DFT results

Interstitial Mn in diamond cubic Si (Fd-3m) (charge +2, spin 5/2, about Td symmetry, nucleus: Si with 4 Si at 2.35 Å, 4.82 Å from the atom with the most spin, mean of 4 alike) was studied in DD-PBE0 on HSE06 geometries, where its Voronoi spin population of the atom equals 0.025 electrons.
Within ωB97M-V//PBE0-D3(BJ), the gas-phase reaction Mn(EtCp)2 + H2O → Mn(EtCp)(OH) + EtCpH (remark: not checked against measurements; a ground state's spin is unsure; the products need a change of spin; the barrier from the reactants' complex may be much higher) is found to have a H$_{TS}$ − ΣH(separated reactants) at 298 K, one step of 155.2 kJ mol⁻¹, an activation Gibbs energy ΔG‡ at 298 K and 1 bar for a single step, with separated reactants as the zero of energy of 197 kJ mol⁻¹, an activation Gibbs energy ΔG‡ at 500 K and 1 bar for a single step, with separated reactants as the zero of energy of 226 kJ mol⁻¹ and an activation Gibbs energy ΔG‡ at 700 K and 1 bar for a single step, with separated reactants as the zero of energy of 256 kJ mol⁻¹.
One CO2 molecule in SiBCN (amorphous, 8 at% H, model formula Si$_{28}$B$_{24}$N$_{54}$C$_{8}$H$_{10}$) was studied in transition-state theory on PBE0-D3(BJ) on r²SCAN+rVV10 geometries (remark: not checked against measurements; the glass is a bond-switching model; may hold only below about 10^3 Pa; for the intact gas, which may also react with the glass; may be too low, as a cell with no path isn't counted; uncertain by an order of magnitude or more; a real film may be far more permeable; in some cells the gas reacts beyond the saddle), where its base-10 logarithm of the dilute-gas permeability P in mol/(m s Pa) at 25 °C, median across 3 cells equals -29.7.
Within PBE0-D3(BJ)//ωB97X-D3(BJ), the SbCl$_{2}$⁺ + NCO⁻ channel in the electron-impact ion-pair dissociation of gas-phase SbCl$_{2}$(NCO) (remark: not checked against measurements) is found to have a thermochemical threshold at 0 K of 8.23 eV.
the reaction Ru(CH2CHCH2)(CH2CCH2)(cod)* → Ru(CH2CHCH2)(cod)* + CH2CCH2* on Ru(0001) (cod: 1,5-cyclooctadiene) was studied in RPBE//rev-vdW-DF2 (remark: a bond is so stretched that an adsorbate may be little more than its pieces; the barrier may be far too high, as the path may not begin at the reactant's lowest pose), where its E$_{a}$ from the adsorbed reactant equals 0.30 eV.
Within PBEsol, an NbOI2-type monolayer of NbOCl2 in its polar form (doped by two symmetric gates, carriers at 300 K, atoms held fixed) (remark: not checked against measurements; rough if the carriers fill a light pocket) is found to have an E$_{F}$ − E$_{V}$ at p = 10×10¹³ cm⁻² of 6 meV, an E$_{F}$ − E$_{V}$ at p = 3×10¹³ cm⁻² of 34 meV, an E$_{F}$ − E$_{V}$ at p = 1×10¹³ cm⁻² of 62 meV, an E$_{F}$ − E$_{CBM}$ at an electron doping of 1×10¹³ cm⁻² of 17 meV and an E$_{F}$ − E$_{CBM}$ at an electron doping of 3×10¹³ cm⁻² of 76 meV.
Within ωB97M-V//r²SCAN+rVV10, tricarbonyl(trimethylenemethane)ruthenium adsorbed on a full inhibitor layer of butanoic acid (bound by nPrCOOH + OH* → C4H7O2* + H2O; 3.4 per nm²), less one molecule per cell, on amorphous SiO2 with 4.1 OH per nm² (1.45 nm² cell) (remark: not checked against measurements; one patch of a glass that a learned potential made; the slab has a lower form) is found to have an E$_{ads}$ of the molecule (negative = bound) of -0.66 eV.
the gas-phase dissociative electron attachment e⁻ + Hf(GeH3)Cl3 → Hf(GeH3)Cl2 + Cl⁻ was studied in B2GP-PLYP-D3(BJ)//ωB97X-D3(BJ) (remark: not checked against measurements), where its thermochemical threshold at 0 K equals 1.95 eV.
O interstitial in amorphous In-Zn-O (In:Zn = 5:1) (at a site where it rests at charge 0 as a peroxide ion, with O bonded to In at 2.19 Å, In at 2.26 Å, In at 2.37 Å, and O bonded to In at 2.18 Å, Zn at 2.20 Å, In at 2.23 Å) was studied in HSE06 (remark: a learned potential made the glass; not checked against measurements, and a related check on crystals missed; one site in one model), where its (0/2-) CTL above the VBM equals 1.38 eV.
Within ωB97M-V//ωB97X-D3(BJ), the protonolysis channel of the gas-phase MoCl4 + (CH3)2NNH2 reaction leading to Mo(CH3N(CH3)NH)Cl3 + HCl (remark: this method missed its lab check on transition metals' reaction enthalpies) is found to have a reaction enthalpy ΔH$_{r}$ (298 K) of -28.9 kJ mol⁻¹, a reaction free energy ΔG at 100 °C and 1 bar of -20.7 kJ mol⁻¹, a reaction free energy ΔG at 200 °C and 1 bar of -18.7 kJ mol⁻¹, a reaction free energy ΔG at 300 °C and 1 bar of -16.9 kJ mol⁻¹ and a reaction free energy ΔG at 400 °C and 1 bar of -15.3 kJ mol⁻¹.
Within HISS, a silicon substitutional on zirconium in monoclinic zirconia (net magnetization 1 μB (q = -1), 0 μB (q = -2)) (remark: a lower electronic state was found; the host also self-traps holes; such values missed their lab check) is found to have a free-to-bound emission linewidth at 0 K (hole capture in charge state -2) of 0.67 eV.
Within transition-state theory on optB88-vdW//r²SCAN+rVV10 (no better than guessing on published processes), the initial uptake of pentakis(dimethylamido)tantalum after the inhibitor butanethiol (100 Pa; a layer with a one-molecule gap in each cell wherever it stays) on pristine Cu(111) compared to a-SiO$_{2}$ with a surface OH density of 4.1 per nm² (precursor gas at 10 Pa) (remark: r2SCAN+rVV10 missed its lab check on sticking probabilities; first steps on ideal surfaces, not a film's selectivity; one patch of a glass that a learned potential made; the limits are for a further step that takes 1 s or no time; the slab has a lower form; this approach missed its lab check on selectivity; uptake on Cu(111) is rough) is found to have a lower limit of log_10[R$_{uptake}$(Cu(111))/R$_{uptake}$(SiO$_{2}$)] at 150 °C of -32.5, a lower limit of log_10[R$_{uptake}$(Cu(111))/R$_{uptake}$(SiO$_{2}$)] at 250 °C of -27.4, an upper bound for the uptake rate on Cu(111) relative to that on SiO$_{2}$, as log10, at 150 °C of -24.1 and an upper bound for the uptake rate on Cu(111) relative to that on SiO$_{2}$, as log10, at 250 °C of -20.6.
gaseous TeI2 (name: tellurium diiodide) was studied in ωB97M-V without VV10//ωB97X-D3(BJ), where its μ equals 0.80 D.
the gas-phase dissociative electron attachment e⁻ + AlHEt → AlH + C2H5⁻ was studied in CCSD(T)//ωB97X-D3(BJ) (remark: not checked against measurements), where its thermochemical threshold at 0 K equals 1.91 eV.
A carbon substitutional on arsenic adjacent to the arsenic vacancy in zinc-blende gallium arsenide (charge +2, atom: C with 4 Ga at 1.98 to 2.09 Å, part of the defect) was studied in r²SCAN, where its C Bader charge q (ground state) equals -1.24 e.
the gas-phase reaction W2O4Cl4 → 2 WO2Cl2 was studied in CCSD(T)//PBE0-D3(BJ) (remark: not checked against measurements), where its dissociation enthalpy ΔH$_{diss}$ at 298 K equals 48.0 kJ mol⁻¹.